Computed values

At the r²SCAN+rVV10 level, the reaction HfCp(NMe2)3 → C11H22HfN3* + H* (by C-H scission; HfCp(NMe2)3 = (cyclopentadienyl)tris(dimethylamido)hafnium) at a full inhibitor layer of benzenethiol (bound by PhSH → C6H5* + S* + ½ H2; 1.9 per nm²), less one molecule per cell, on Ru(0001) (clean surface) (slab cell with a surface area of 1.57 nm²) shows a Bader charge of the reacting Ru atom at the transition state of 0.07 e, a Bader charge of the reacting C atom at the transition state of -0.32 e and a Bader charge of the reacting H atom at the transition state of -0.01 e.